* WMoO6, sheet, +1% uniaxial strain along a shortest lattice vector: PBEsol+U hole effective mass (harmonic mean over directions) 1.198 mₑ
* HgZn3S4 in P3m1, +1.5% biaxial strain in the (0001) plane, other dimensions held: DFT (r2SCAN) hole effective mass (harmonic mean over directions) 0.456 mₑ
* tetragonal Al2PAs in P-4m2, constrained to the Ga2PAs lattice: DFT (PBEsol) hole effective mass (harmonic mean over directions) 0.294 mₑ
* thortveitite-type In2Ge2O7 in C2/m, pressurized to 6 GPa: DFT (PBE) (remark: doubtful) hole effective mass (harmonic mean over directions) 1.769 mₑ
* tetragonal Pb2TiHfO6 in P4/mmm, pressurized to 4 GPa: DFT (r2SCAN) hole effective mass (harmonic mean over directions) 0.454 mₑ
* rhombohedral GaInN2 in R-3m: WC (remark: doubtful) hole effective mass (harmonic mean over directions) 0.588 mₑ
* CaTiO3 in Pm-3m, on the lattice of CaSnO3: DFT (PBE) (remark: doubtful) hole effective mass (harmonic mean over directions) 1.299 mₑ
* Cs2PbCdCl6 in P4/mmm: DFT (PBE) hole effective mass (harmonic mean over directions) 0.245 mₑ
* orthorhombic Li2FeO3 in Cmc21, +1% isotropic strain within the (100) plane: DFT (PBEsol) (remark: doubtful) hole effective mass (harmonic mean over directions) 3.673 mₑ
* orthorhombic AgAuS in Cmcm: WC (remark: doubtful: the gap is so narrow that the bands may be inverted) hole effective mass (harmonic mean over directions) 0.080 mₑ
* cubic Ba2YNbO6 in Fm-3m, -2% isotropic strain within the (111) plane: DFT (PBEsol) (remark: doubtful) hole effective mass (harmonic mean over directions) 1.427 mₑ
* monoclinic TaNbO5 in Pm, +1.2% isotropic strain within the (010) plane: DFT (PBE) (remark: doubtful) hole effective mass (harmonic mean over directions) 2.238 mₑ
* rhombohedral Ga2AlAs3 in R3: DFT (PBEsol) hole effective mass (harmonic mean over directions) 0.110 mₑ
* orthorhombic GaAl2As3 in Imm2, pressurized to 6 GPa: DFT (PBEsol) hole effective mass (harmonic mean over directions) 0.215 mₑ
* GaAl2N3 in P3m1: GLLB-SC (remark: doubtful) hole effective mass (harmonic mean over directions) 0.670 mₑ
* Ba2SnTiO6 in Amm2: DFT (PBEsol) (remark: doubtful) hole effective mass (harmonic mean over directions) 1.111 mₑ
* ScSb3Se4Te2 in R3m, +2% uniaxial strain along [0001]: PBE+D3(BJ) hole effective mass (harmonic mean over directions) 0.152 mₑ
* monoclinic MnZnS2 in Cm: DFT (PBE) (remark: doubtful) hole effective mass (harmonic mean over directions) 0.901 mₑ
* Al2B4N5P in Cm: rev-vdW-DF2 (remark: doubtful) hole effective mass (harmonic mean over directions) 0.449 mₑ
* trigonal Al8Te4Se3S in P3m1: r²SCAN+D3(BJ) hole effective mass (harmonic mean over directions) 0.456 mₑ
* Li7SbO6 in R3: RPBE (remark: doubtful) hole effective mass (harmonic mean over directions) 5.545 mₑ
* rhombohedral MgCdSn2O6 in R3, +1.5% equibiaxial strain in (10-10), other strain components zero: PBEsol+D3 hole effective mass (harmonic mean over directions) 2.217 mₑ
* orthorhombic Cr2GeO4F2 in Pnma: r²SCAN+rVV10 (remark: not the ground state; doubtful) hole effective mass (harmonic mean over directions) 5.590 mₑ
* tetragonal BaAl2ZrO6 in I-42m: DFT (PBEsol) hole effective mass (harmonic mean over directions) 0.971 mₑ
* rhombohedral ZrSi2N4 in R3m: GFN1-xTB (tight binding) (remark: doubtful: it relaxed to a cell whose proportions differ from the given one's by over 8%) hole effective mass (harmonic mean over directions) 2.079 mₑ
* B1 SrS, pressurized to 3 GPa: DFT (PBE) hole effective mass (harmonic mean over directions) 0.526 mₑ
* orthorhombic Hf3ZrO8 in Amm2, constrained to the Hf3TiO8 lattice: DFT (r2SCAN) (remark: doubtful) hole effective mass (harmonic mean over directions) 1.221 mₑ
* orthorhombic W3MoSe8 in Pmm2, +3% equibiaxial strain in (010), other strain components zero: optB88-vdW hole effective mass (harmonic mean over directions) 0.799 mₑ
* SnSi5C6 in R3, -1.6% biaxial strain in the (0001) plane: DFT (PBEsol) hole effective mass (harmonic mean over directions) 0.631 mₑ, elastic strain energy 10.04 meV/atom, ⟨σ∥⟩ (tension positive) -9.183 GPa
* hexagonal Lu2F3Cl3 in P-6m2: r²SCAN+rVV10 (remark: doubtful) hole effective mass (harmonic mean over directions) 1.062 mₑ
* tetragonal InGa2P3 in I-4m2, ε_[100] = -2.4%, uniaxial: DFT (r2SCAN) hole effective mass (harmonic mean over directions) 0.225 mₑ, elastic strain energy 5.177 meV/atom, longitudinal stress in uniaxial tension (+) or compression (−) -3.179 GPa
* cubic In3GaP4 in P-43m, -1% isotropic strain within the (001) plane: DFT (PBEsol) hole effective mass (harmonic mean over directions) 0.149 mₑ, elastic strain energy 1.540 meV/atom, ⟨σ∥⟩ (tension positive) -1.017 GPa